First-principles data

β-Si3N4(0001) with 6.0 Si-H and 6.0 NH per nm², surface N atom (bonded to 2 H and 2 Si; donating an H bond to Br; 0.1 Å below the adsorbate-free surface's top heavy atom) beside reacted HBr (split into Br (with no bond to the surface) and H (on N)), adsorption density 0.67 nm⁻² by r2SCAN+rVV10 (remark: other products may be lower) -> distance from N to its nearest bonded H neighbour 1.03 Å, length of the longest nitrogen–hydrogen bond 1.08 Å, distance from N to its nearest bonded Si neighbour 1.83 Å, length of the longest nitrogen–silicon bond 1.84 Å, H···Br distance of the donated hydrogen bond 2.13 Å
hydroxylated m-HfO2(001) at a bridging OH coverage of 7.6 nm⁻², N atom (bonded to 2 H and N, and to Hf of the surface; donating an H bond to O) of intact adsorbed N2H4, adsorption density 0.95 nm⁻² by r2SCAN+rVV10 -> distance from N to its nearest bonded H neighbour 1.02 Å, length of the longest nitrogen–hydrogen bond 1.03 Å, bond distance R(N–N) 1.44 Å, bond length between adsorbate N and surface Hf 2.45 Å, H···O distance of the donated hydrogen bond 1.81 Å, z − z(top heavy atom of the adsorbate-free surface) 0.7 Å